According to rev-vdW-DF2, the reaction Ir(Me-amd)(CO)2* + H* → Ir(CO)2* + HMe-amd* on Si-terminated IrSi(011) (axes b < a < c) (HMe-amd: N,N'-dimethylacetamidine, Me-amd: N,N'-dimethylacetamidinate) has a dTS(Ir-N), breaking bond of 2.31 angstrom, a forming N-H bond distance at the TS of 1.43 angstrom, a magnitude of the TS imaginary frequency with the slab atoms held fixed of 594 1/cm, a transition-state net Bader charge of the adsorbate of -1.00 e and a ZPE correction to the forward barrier of -0.05 eV.